Calculated properties

Within r²SCAN, Ca_Mg in periclase (magnesium monoxide) is found to have a shortest Ca–O bond length, q = 0 of 2.23 angstrom and a magnitude of the Ca displacement from its lattice site for defect charge 0 of 0.00 angstrom.
Within DD-RSH-CAM, Ca_Ga in ZnInGaO4 (IGZO) (R3m) is found to have a shortest Ca–O bond length, q = +1 of 2.07 angstrom, a magnitude of the Ca displacement from its lattice site for defect charge +1 of 0.44 angstrom, a shortest Ca–O bond length, q = 0 of 2.11 angstrom, a magnitude of the Ca displacement from its lattice site for defect charge 0 of 0.07 angstrom, a shortest Ca–O bond length, q = -1 of 2.15 angstrom and a magnitude of the Ca displacement from its lattice site for defect charge -1 of 0.03 angstrom.
Ca on Sn's site in Zn2SnO4 (P4122) was studied in DD-RSH-CAM, where its shortest Ca–O bond length, q = +2 equals 2.13 angstrom, its magnitude of the Ca displacement from its lattice site for defect charge +2 equals 0.34 angstrom, its shortest Ca–O bond length, q = +1 equals 2.17 angstrom, its magnitude of the Ca displacement from its lattice site for defect charge +1 equals 0.26 angstrom, its shortest Ca–O bond length, q = 0 equals 2.19 angstrom and its magnitude of the Ca displacement from its lattice site for defect charge 0 equals 0.23 angstrom.
Ca_Pb in antiferroelectric lead(II) zirconate (Wyckoff letter h, multiplicity 4, 8-fold coordinated by O, mean bond length 2.73 Å) was studied in DD-RSH-CAM (remark: this charge state isn't settled), where its shortest Ca–O bond length, q = +2 equals 2.41 angstrom, its magnitude of the Ca displacement from its lattice site for defect charge +2 equals 0.18 angstrom, its shortest Ca–O bond length, q = 0 equals 2.39 angstrom, its magnitude of the Ca displacement from its lattice site for defect charge 0 equals 0.10 angstrom, its shortest Ca–O bond length, q = -2 equals 2.29 angstrom and its magnitude of the Ca displacement from its lattice site for defect charge -2 equals 0.24 angstrom.
Within r²SCAN, Ca_Al in alpha-aluminum(III) oxide is found to have a shortest Ca–O bond length, q = 0 of 2.07 angstrom, a magnitude of the Ca displacement from its lattice site for defect charge 0 of 0.31 angstrom, a shortest Ca–O bond length, q = -1 of 2.08 angstrom and a magnitude of the Ca displacement from its lattice site for defect charge -1 of 0.26 angstrom.
Within r²SCAN, Ca_Ta in B-ditantalum pentoxide is found to have a shortest Ca–O bond length, q = -1 of 2.13 angstrom, a magnitude of the Ca displacement from its lattice site for defect charge -1 of 0.32 angstrom, a shortest Ca–O bond length, q = -2 of 2.17 angstrom, a magnitude of the Ca displacement from its lattice site for defect charge -2 of 0.11 angstrom, a shortest Ca–O bond length, q = -3 of 2.15 angstrom and a magnitude of the Ca displacement from its lattice site for defect charge -3 of 0.08 angstrom.